Within the study of a defect (r2SCAN, along one configuration coordinate), an arsenic dopant on a selenium site in lutetium silver selenide (LuAgSe₂) in Pnma is found to have a defect luminescence FWHM at 300 K of 0.31 eV and a Huang-Rhys factor of the defect of 18.1.